First-principles data

[BLYP+U+SOC] cubic DyCd₃ (Fm3̄m) (remark: not the ground state): DOS near E_F (about ±0.2 eV) = 0.539 states/eV per atom, largest local spin magnetic moment μ_spin = 4.908 Bohr magnetons, largest magnitude of the atomic orbital moment μ_L = 1.883 Bohr magnetons
[GGA-PBEsol] tetragonal Ag₄SrGe₃ (P4/mmm), at the lattice parameters of SrZn₄Ge₃: DOS near E_F (about ±0.2 eV) = 0.350 states/eV per atom
[GGA-PBEsol] rhombohedral Ga₃Co₄Fe (R3̄m), -1% equibiaxial strain in (0001): DOS near E_F (about ±0.2 eV) = 0.454 states/eV per atom, spin polarization around the Fermi energy = 46.27 %, largest local spin magnetic moment μ_spin = 2.703 Bohr magnetons, energy relative to the unstrained structure = 3.131 meV atom⁻¹, direction-averaged in-plane stress σ_ip (positive for tension) = -4.303 GPa
[TM] cubic ordered Zr₀.₅Ti₀.₅Ir₃ (Fm3̄m), +1.6% uniaxial deformation along [001], cell otherwise fixed: DOS near E_F (about ±0.2 eV) = 0.731 states/eV per atom, energy relative to the unstrained structure = 5.021 meV atom⁻¹, uniaxial stress σ (positive in tension) = 6.982 GPa
[vdW-DF-cx] BaLaMn2S5 (P4/mmm), -1.5% biaxial strain in the (001) plane: DOS near E_F (about ±0.2 eV) = 0.435 states/eV per atom, spin polarization around the Fermi energy = -17.00 %, largest local spin magnetic moment μ_spin = 3.660 Bohr magnetons
[optB86b-vdW+SOC] cubic ordered PuAs₀.₇₅P₀.₂₅ (Pm3̄m), +0.5% equibiaxial strain in (001): DOS near E_F (about ±0.2 eV) = 3.192 states/eV per atom, largest local spin magnetic moment μ_spin = 4.467 Bohr magnetons, largest magnitude of the atomic orbital moment μ_L = 2.928 Bohr magnetons
[GGA-PBEsol] Sc4O (Cmce), +2.4% shear strain between [001] and [010]: DOS near E_F (about ±0.2 eV) = 1.579 states/eV per atom, energy relative to the unstrained structure = 1.320 meV atom⁻¹, shear stress = 0.972 GPa
[DFT-LDA] 3R-TaS2 (R3m), -1% biaxial strain in the (0001) plane: DOS near E_F (about ±0.2 eV) = 0.743 states/eV per atom, mean Fermi velocity ⟨v_F⟩ = 2.866 10⁵ m/s, energy relative to the unstrained structure = 3.197 meV atom⁻¹, direction-averaged in-plane stress σ_ip (positive for tension) = -2.959 GPa
[GGA-PBEsol] cubic Co₃V (Pm3̄m), +1.6% equibiaxial strain in (001): DOS near E_F (about ±0.2 eV) = 0.867 states/eV per atom, mean Fermi velocity ⟨v_F⟩ = 2.734 10⁵ m/s, energy relative to the unstrained structure = 7.396 meV atom⁻¹, direction-averaged in-plane stress σ_ip (positive for tension) = 6.807 GPa
[HSE12s] monoclinic GdC₂ (gadolinium dicarbide) (C2/c): DOS near E_F (about ±0.2 eV) = 0.232 states/eV per atom, spin polarization around the Fermi energy = -0.04 %, largest local spin magnetic moment μ_spin = 7.008 Bohr magnetons
[GGA-PBEsol] hexagonal ScP (scandium phosphide) (P6̄m2), uniaxial [112̄0] strain of +1.5%: DOS near E_F (about ±0.2 eV) = 0.186 states/eV per atom, mean Fermi velocity ⟨v_F⟩ = 4.181 10⁵ m/s, energy relative to the unstrained structure = 1.585 meV atom⁻¹, uniaxial stress σ (positive in tension) = 1.816 GPa
[v2-sregTM] tetragonal Ti₂LaBaO₆ (P4/mmm), at p = 5 GPa: DOS near E_F (about ±0.2 eV) = 0.265 states/eV per atom
[PBEsol+SOC] tetragonal ordered Mg₀.₅Cd₀.₅Co (P4/mmm) (remark: not the ground state): DOS near E_F (about ±0.2 eV) = 1.503 states/eV per atom, largest local spin magnetic moment μ_spin = 1.244 Bohr magnetons, largest magnitude of the atomic orbital moment μ_L = 0.117 Bohr magnetons
[HSE06 hybrid DFT] Si5C3 (P-4m2), at 3 GPa (remark: doubtful): DOS near E_F (about ±0.2 eV) = 0.159 states/eV per atom
[HSE06 hybrid DFT] Nb2TaVGe2 (Immm), on the lattice of Hf2TaVGe2: DOS near E_F (about ±0.2 eV) = 0.489 states/eV per atom
[AM05] rhombohedral CuLaO₃ (R3̄c), +1% biaxial strain parallel to (0001), zero out-of-plane strain: DOS near E_F (about ±0.2 eV) = 0.292 states/eV per atom